First-principles data

intermetallic MgSn₂ in R32 / vdW-DF-cx (remark: doubtful) / electronic density of states near the Fermi level (within about 0.2 eV): 0.481 states/eV per atom
LuCuGe in P63/mmc / HSE12s+SOC / electronic density of states near the Fermi level (within about 0.2 eV): 0.170 states/eV per atom
intermetallic Nb₂Co in I4/mcm / hybrid DFT (HSE06) / electronic density of states near the Fermi level (within about 0.2 eV): 0.610 states/eV per atom
hafnium tantalum carbide (Hf₃TaC₄) in Pmmm / LAK / electronic density of states near the Fermi level (within about 0.2 eV): 0.164 states/eV per atom
scandium hafnium nitride (ScHfN) in P6̄m2 / r2SCAN+SOC / electronic density of states near the Fermi level (within about 0.2 eV): 0.365 states/eV per atom
intermetallic TaMnIrNi in Pmmm, lattice parameters set to VMnIrNi values / optB86b-vdW / electronic density of states near the Fermi level (within about 0.2 eV): 0.870 states/eV per atom / Fermi velocity averaged over the Fermi surface: 3.134 10⁵ m/s / degree of spin polarisation around E_F: 6.42 % / maximum spin magnetic moment on a single atom: 1.819 Bohr magnetons
titanium molybdenum sulfide (TiMoS₄) in R3m, uniaxial strain ε = -0.8% along [11̄00] / r2SCAN+SOC / electronic density of states near the Fermi level (within about 0.2 eV): 0.272 states/eV per atom
intermetallic SrNi₂Zn₃ in P6/mmm / HISS / electronic density of states near the Fermi level (within about 0.2 eV): 0.356 states/eV per atom